First-principles data

acetylacetone (enol) adsorbed on hydroxylated anatase TiO2(001), with 4.7 terminal OH per nm², molecular adsorption, coverage 0.78 nm⁻² | HSE06-D3//r2SCAN+rVV10 (remark: not checked against measurements; the real surface's reconstruction is left out) | adsorption energy (negative if bound) -1.03 eV
180° domain wall on the (010) plane of Pca2_1 HfO₂, with the tetragonal pattern reversed and the polar layers in register, which is locally Pbca, strained across the polar axis by 0% along a and -3% along b | DFT-PBEsol (remark: not checked against measurements) | polarization difference across the wall, with oxygen crossing the cation plane 132.7 μC/cm²
Zn₂Ta (P6₃/mmc), structure optimized with r2SCAN | r2SCAN + Boltzmann transport with a constant mean free path (remark: this method missed its lab check; the mean Hall coefficient's sign depends on the scattering that is assumed; the bands' parts of the mean Hall coefficient nearly cancel, so unequal scattering could change even its sign) | ordinary low-field Hall coefficient R_H for B ∥ a at 295 K (negative for electrons) 7.72 ×10⁻¹⁰ m³/C | ordinary Hall resistivity per unit field ρ_H/B at 295 K for weak B along c (negative for electron-like conduction) -3.61 ×10⁻¹⁰ m³/C | ordinary Hall coefficient R_0 in the weak-field limit at 295 K, averaged over directions (negative for electron-like carriers) 3.95 ×10⁻¹⁰ m³/C
surface reaction HCOOH(ad) → HCOO(ad) + H(ad) on ethylbenzene-modified Ru(0001) (1.3 molecules nm⁻²), 1.59 nm² cell, PhEt: ethylbenzene | harmonic transition-state theory on rev-vdW-DF2 (remark: this method missed its lab check on clean surfaces' barriers; any barrier to entering the layer is left out) | log10 γ (reaction probability per gas-phase collision with the surface, no blocking by the layer, 300 °C) 0.0
heavily selenium-doped GaAs (F-43m, 1.4×10²¹ dopant atoms/cm³ on 6.25% of the arsenic sites), non-SOC calculation, ordered array of neutral impurities, host at its undoped r2SCAN lattice constants | TASK on r2SCAN geometries (remark: not checked against measurements) | band velocity at E_F normalised to the undoped value after correction for band folding by the dopant array 0.97 | band-unfolding weight on the Fermi surface 91 % | Se-projected weight of the band at E_F 5.2 % | contribution of the replaced host atom to the band at the Fermi surface before doping 2.4 %
individual K atom on a free-standing 1H-WSe₂ monolayer in which O occupies one Se site of the upper Se plane, at the saddle point for penetration through the sheet | r2SCAN+rVV10 | minimum K–Se separation 2.63 Å | E_def(sheet) 6.52 eV
interstitial W inside the layer in free-standing monolayer WS2 (2H) under 4% biaxial tension | hybrid DFT (HSE06) (remark: such sites, shapes and spins missed their lab check) | overall spin moment when the charge is +1 1 μ_B | overall spin moment when the charge is 0 0.0 μ_B
clean (0001) surface of cobalt, band of the antisymmetric deformation of CH3 bonded to C (2 modes per cell) at the reacting site after the step EtSH → SEt* + H* (EtSH dissociates at a bond to H), cell area 0.8 nm² | rev-vdW-DF2 (remark: not checked against measurements; the product may have lower forms) | infrared intensity per cell for polarization perpendicular to the surface 2.4 km/mol
single W atom on freestanding 1H-phase WS₂ monolayer with both S atoms removed from each of two neighbouring columns | HSE06+rVV10 on r2SCAN+rVV10 geometries (remark: not checked against measurements; leaving the opening costs more) | through-plane migration barrier across the sheet from the landing site 2.05 eV
bare molybdenum(110), reaction Hf(OtBu)4 → Hf(OtBu)3* + OtBu* (Hf(OtBu)4 = tetrakis(tert-butoxo)hafnium), 1.54 nm² supercell | rev-vdW-DF2//r2SCAN+rVV10 (remark: not checked against measurements) | reaction energy with the products still adsorbed and the surface annealed, referenced to the separated reactants -3.21 eV
free pair of neutral sodium and sulfur atoms, lowest-lying state found, unrestricted orbitals | scalar-relativistic r2SCAN | net number of unpaired electrons at 0.9 Å 1 | net number of unpaired electrons at 1 Å 1 | net number of unpaired electrons at 1.1 Å 1 | net number of unpaired electrons at 1.2 Å 1 | net number of unpaired electrons at 1.3 Å 1 | net number of unpaired electrons at 1.4 Å 1
the gas-phase reaction PH2Ph → PH + C6H6 | CCSD(T)//PBE0-D3(BJ) (remark: not checked against measurements; a structure keeps a stray imaginary mode) | 298 K reaction enthalpy 188.9 kJ mol⁻¹
zinc blende ZnO with uncompensated vacancies on 4.17% of the O sites, unstrained Zn₄₈O₄₆ supercell | HSE06 on r2SCAN+rVV10 geometries (remark: this method missed its lab check) | computed bandgap (counting any defect levels) 2.24 eV
amorphous indium gallium zinc oxide with an atomic ratio of In:Ga:Zn = 1:3:2, Ga atom (neighbours O at 1.82, 1.84, 1.87 and 1.89 Å; nearest metal Zn at 2.96 Å; 6.97 Å from the defect) at an O vacancy (charge +1; the missing O was bonded to 2 Ga and 1 Zn; nearest metals Zn at 2.0 Å, Ga at 2.3 Å, Ga at 2.4 Å, Ga at 3.0 Å and In at 3.4 Å) | HSE06 on r2SCAN geometries (remark: not checked against measurements; a learned potential made the glass; this method's Ga and In couplings were 30 to 70% too small in two measured radicals; the isotropic part lacks core polarization; this form is never the stable one in HSE06) | ⁶⁹Ga isotropic hyperfine coupling constant 36.1 MHz | smallest-magnitude ⁶⁹Ga A-tensor principal value 33.9 MHz | principal ⁶⁹Ga HFCC (middle in magnitude) 34.4 MHz | largest-magnitude ⁶⁹Ga A-tensor principal component 39.9 MHz
the gas-phase oxidative addition IrCl3 + H2 → IrH2Cl3 | transition-state theory with Eckart tunneling on ωB97M-V//ωB97X-D3(BJ) (remark: this method missed its lab check on rates; a lower saddle may exist; needs a change of spin, so may be far slower; overstated, as the saddle lies below the reactants; may be far slower at low pressure; strong spin-orbit coupling is left out) | log_10 P_rxn per collision (triplet PES, T = 100 °C, high-pressure limit) -2.5 | log_10 P_rxn per collision (triplet PES, T = 200 °C, high-pressure limit) -2.6 | log_10 P_rxn per collision (triplet PES, T = 300 °C, high-pressure limit) -2.6 | log_10 P_rxn per collision (triplet PES, T = 400 °C, high-pressure limit) -2.6
GaN, Ge dopant on a N site, total magnetization (μB): 0 for q = +5, 1 for q = +4, metastable minimum for q = +5 | DD-r2SCAN (remark: it has rearranged away from the named sites; the same atoms are lower as another defect; one charge is never the lowest (negative U); an unsure charge correction) | (5+/4+) transition level above the valence band 0.11 eV | (5+/4+) transition level below the conduction band 3.58 eV
Rh 6-mer on monolayer hexagonal BN, no reaction with the surface | HSE06+D3(BJ)//r2SCAN+rVV10 (remark: the same calculation in r2SCAN+rVV10 missed its lab check; the program warned about an electronic state) | energy of the heaped or upright form less the flat-lying form -2.34 eV
the reaction Al(N(CH3)2)2* + IrCl(CO)3* → Al(N(CH3)2)2Cl* + Ir(CO)3* on Al/Ir-terminated IrAl(110) | harmonic transition-state theory on r2SCAN+rVV10//rev-vdW-DF2 (remark: the same calculation in rev-vdW-DF2 missed its lab check on barriers; a lower path, on which other bonds change too, may exist; only an estimate, as no saddle converged) | common logarithm of the rate constant of the forward reaction in s⁻¹ per site, at 200 °C and unit coverages 7.7 | common logarithm of the rate constant of the forward reaction in s⁻¹ per site, at 300 °C and unit coverages 8.8 | common logarithm of the rate constant of the forward reaction in s⁻¹ per site, at 400 °C and unit coverages 9.6 | log10 of the reverse rate constant in s⁻¹ at 300 °C, per site at unit coverages 2.0
gas-phase dissociation B(CH2Ph)Cl2 → B(CH2Ph)Cl + Cl | r2SCAN-D4//ωB97X-D3(BJ) (remark: not checked against measurements) | bond cleavage energy at 0 K 5.08 eV
antiparallel BL PtS₂ in the AbC AcB → AbC BaC sliding transition, biaxial strain of -2%, stacking sequence read from the bottom up, capital letters denote anions | optB86b-vdW (remark: not checked against measurements; sensitive to the choice of valence shells) | interlayer binding energy 22.98 meV/Å² | interlayer sliding barrier 21.73 meV per unit cell | E_barrier/A for interlayer sliding 2.081 meV/Å² | maximum lateral force per unit area during interlayer sliding 529 MPa
Hg2AsF6 (C2/m), r2SCAN structure, axes a < c < b | PBEsol + Boltzmann transport with a constant mean free path (remark: the same calculation in r2SCAN missed its lab check; without dispersion, so weakly bound layers or chains may lie too far apart; so anisotropic that a polycrystal's value can lie far from the mean; numerically unsure, as it hardly conducts in one direction) | apparent carrier density 1/(e·abs(⟨R_H⟩)) at 295 K 0.225 ×10²² cm⁻³
bond scission of adsorbed Al(CH₃)₂F that gives Al(CH₃)₂* and F* on rhodium (211) | rev-vdW-DF2 (remark: the barrier may be far too high, as the path may not begin at the reactant's lowest pose) | length of the breaking Al-F bond in the transition state 2.64 Å | imaginary frequency of the transition state (magnitude, rigid slab) 172 1/cm | net Bader charge of the adsorbate at the transition state 0.43 e | zero-point energy correction to the forward activation energy -0.02 eV
gas-phase ion-pair formation e⁻ + TaCl4(OSiMe3) → TaCl3(OSiMe3)⁺ + Cl⁻ + e⁻ | B2GP-PLYP-D3(BJ)//ωB97X-D3(BJ) (remark: not checked against measurements) | thermodynamic threshold energy at 0 K 6.60 eV
0°-aligned SnSe₂-on-GaSe heterobilayer in the AbbA CaB registry, atomic planes listed from the bottom, A/B/C for anions, layers strained to share one in-plane unit cell | rev-vdW-DF2 (remark: not checked against measurements) | VBM relative to the vacuum level above -5.859 eV | energy of the conduction band bottom with the top-side vacuum level set to zero -5.465 eV